crystal	symmetry	system	functional	remark	E_f [eV]
SrLaIr4Ge4	P4/mmm	neutral Ge vacancy (site 1 of 2), 30-atom cell, from the pure elements	DFT (r2SCAN)	-	2.60
CuInHfSe4	Imma	neutral In vacancy, 28-atom cell, from the pure elements	BEEF-vdW	-	2.50
Zr6Sn2O	No. 128	neutral tin vacancy defect, 36-atom cell, from the pure elements	PET-OMAD-S (machine-learned potential)	doubtful: it relaxed to a cell whose proportions differ from the given one's by over 8%	4.15
In8P4As3Sb	No. 156	neutral indium-on-arsenic antisite (site 1 of 3), 48-atom cell, from the pure elements	PET-MAD-S 1.6 (machine-learned potential)	-	2.46
Sc2Ti2Sn2O	I4/mmm	neutral O vacancy, 35-atom cell, from the pure elements	MACE-MPA-0 (machine-learned potential)	-	5.41
ZrTi2Al5	No. 12	neutral aluminum-on-titanium antisite, 32-atom cell, from the pure elements	r²SCAN+SOC	doubtful: it includes the strain energy of another functional's geometry	0.40
Nb2Co3Cu	R-3m	neutral Cu-on-Co antisite, 24-atom cell, from the pure elements	OFR2	doubtful: it includes the strain energy of another functional's geometry	0.33
Zr5S2Se8	No. 12	neutral sulfur vacancy defect, 30-atom cell, from the pure elements	r²SCAN+D3(BJ)-ATM	-	3.97
SrPt3Ga2	P6/mmm	neutral H interstitial, 36-atom cell, from the pure elements	DFT (r2SCAN)	-	0.34
Zr2TiPdTe8	-	neutral titanium-on-zirconium antisite (site 1 of 2) in a sheet, 36-atom cell, from the pure elements	SevenNet-0 (machine-learned potential)	-	0.39
LiAg3I4	No. 121	neutral silver vacancy defect (site 2 of 2), 32-atom cell, from the pure elements	r²SCAN+D3(BJ)-ATM+SOC	doubtful: it includes the strain energy of another functional's geometry	0.83
La2RuIrP2O2	No. 115	neutral oxygen vacancy defect (site 2 of 2), 32-atom cell, from the pure elements	r²SCAN+rVV10	-	5.89